With HISS, we obtain for the (11-20) As1 In4 P3 surface [P3m1, no. 156] (4.2 Å slab) (remark: doubtful: it includes the strain energy of another functional's geometry) a γ_surf of 0.5 J m-2.

With HSE06, we obtain for a (100)-oriented surface of Tc₂P₃ (technetium phosphide) [C2/m, no. 12] (15.3 Å slab) (remark: doubtful: it includes the strain energy of another functional's geometry) a γ_surf of 1.5 J m-2.

With r2SCAN+D3(BJ), we obtain for a (010)-oriented surface of Li₃AlGa₂O₆ (lithium aluminum gallium oxide) [Cm, no. 8] (13.8 Å slab) a γ_surf of 1.1 J m-2.

With MACE-MPA-0 (machine-learned potential), we obtain for a (001)-oriented surface of LiCl (lithium chloride) [P4₂/mnm, no. 136] (11.8 Å slab) a γ_surf of 0.2 J m-2.

Calculations on a (10-10)-oriented surface of La-In-Al compound La₆In₂Al [P-62m, no. 189] (7.3 Å slab) with PBEsol yield a γ_surf of 0.9 J m-2.

With PBEsol, we obtain for the (110) L21 Zr₂TiAl surface (4.8 Å slab) a γ_surf of 1.7 J m-2.

Calculations on a (110)-oriented surface of Nb-Co-Al compound NbCo₄Al₅ [P4/mmm, no. 123] (6.0 Å slab) with MS1 (remark: doubtful: it includes the strain energy of another functional's geometry) yield a γ_surf of 2.5 J m-2.

With HSE03, we obtain for the (110) surface of ScZrRuFe [F-43m] (8.9 Å film) (remark: doubtful: it includes the strain energy of another functional's geometry) a γ_surf of 1.4 J m-2.